Calculated properties

At the hybrid DFT (HSE06) level, Au on Si's site next to interstitial H in diamond cubic Si (Fd-3m) (charge -1, spin 1/2, about C1 symmetry, nucleus: Si with 4 Si at 2.36 to 2.37 Å, 3.81 Å from the atom with the most spin) (remark: the isotropic part lacks core polarization) shows a ²⁹Si principal hyperfine coupling constant (smallest in magnitude) of -21.8 MHz, an intermediate-magnitude principal value of the ²⁹Si hyperfine tensor of -22.5 MHz and a ²⁹Si A-tensor eigenvalue of greatest magnitude of -35.7 MHz.